Simulation summary

r²SCAN+rVV10 gives Ba3PS [P21/m] a hydrostatic bulk modulus of 22.4 GPa. r²SCAN+rVV10 predicts that Bi2GeS4 [Pnma, orthorhombic] has a hydrostatic bulk modulus of 21.8 GPa. r²SCAN gives Ga2Ba6O [P2_1/c, monoclinic] a hydrostatic bulk modulus of 17.9 GPa. r²SCAN+rVV10 predicts that C16H6O10Ti2 [I4_122, tetragonal] has a hydrostatic bulk modulus of 38.3 GPa.